Computed values

| Formula | Symmetry | Case | Theory | Remark | Result |
|---|---|---|---|---|---|
| 2H-aluminium nitride | - | Ge-for-N substitution (Ge_{N}), charge +1, spin 1, about Cs symmetry, nucleus: Al with 3 N at 1.86 to 1.88 Å and 1 Ge at 2.28 Å, 2.28 Å from the atom with the most spin | DD-PBE0 on HSE06 geometries | - | spin density integrated over the atom's Voronoi cell 0.055 electrons |
| ion-pair dissociation of gaseous Ti(NH2) into Ti⁺ and NH2⁻ by electron impact | - | - | CCSD(T)//ωB97X-D3(BJ) | not checked against measurements | thermodynamic threshold energy at 0 K 9.62 eV |
| clean (110) facet of W | - | reaction HCOOH → O2CH* + H* (by O-H scission), surface cell area 1.13 nm² | RPBE//r2SCAN+rVV10 | not checked against measurements | final-state energy with products adsorbed, relative to reactants at infinite separation -1.71 eV |
| non-crystalline Ta2O5 with 4.7 surface OH groups per square nanometer | - | tricarbonyl(trimethylenemethane)ruthenium adsorbed on a full inhibitor layer of butanethiol (bound by BuSH + OH* → C4H9S* + H2O; 3.1 per nm²), surface cell area 1.27 nm² | transition-state theory on HSE06-D3(BJ)//r2SCAN+rVV10 | not checked against measurements; one patch of a glass that a learned potential made; the slab has a lower form; with estimated vibrations | Arrhenius activation energy for molecular desorption (250 °C) 0.57 eV; log10 k_des (k_des in s⁻¹) for desorption of the intact molecule at 150 °C 10.8; log10 k_des (k_des in s⁻¹) for desorption of the intact molecule at 250 °C 12.1; log10 k_des (k_des in s⁻¹) for desorption of the intact molecule at 350 °C 13.0 |
| CH3CH(CH)NCHCH surface species on NiSi(010) with Ni and Si in the outermost layer (axis lengths b < a < c) | - | - | rev-vdW-DF2 | - | shortest C–Si bond length between adsorbate and surface 1.84 Å; shortest C–Ni bond length between adsorbate and surface 2.09 Å; shortest N–Si bond length between adsorbate and surface 1.81 Å; longest C-C bond length in the adsorbate 1.53 Å; r_max(C–N), adsorbate-internal bonds 1.48 Å |
| COH(ads) → OH(ads) + C(ads) on Al-terminated Al3Ta(110) | - | - | harmonic transition-state theory on RPBE//rev-vdW-DF2 | - | log10 k_f(200 °C) in s⁻¹ 7.2; log10 k_f(300 °C) in s⁻¹ 8.1; log10 k_f(400 °C) in s⁻¹ 8.8 |
| zinc monoxide (ZnO) | P63mc, No. 186 | Cu on Zn's site at the I2 stacking fault on (0001), net charge -1 e | r2SCAN meta-GGA | not checked against measurements; the charge may not stay on the guest | dopant segregation energy at the site closest to the fault plane, taken from the side of the polar fault with the lower dopant energy, negative values meaning segregation is favored 0.048 eV; dopant segregation energy at the most favorable site near the fault, taken from the side of the polar fault with the lower dopant energy, negative values meaning segregation is favored 0.026 eV |
| am-InGaZnO4 | - | O atom (bonded to 1 Ga and 3 Zn; 3.89 Å from the defect) at interstitial H (charge -1; as a hydroxyl; nearest metals Zn at 2.4 Å, Zn at 2.4 Å, Zn at 2.5 Å, In at 2.7 Å and Ga at 2.8 Å) | HSE06 on r2SCAN geometries | such values missed their lab check; a learned potential made the glass; metals trap two of the electrons, and in HSE06 such forms are almost never as stable as charge +1; includes a lasting rearrangement of the glass | ¹⁷O quadrupolar coupling constant C_Q -3.26 MHz |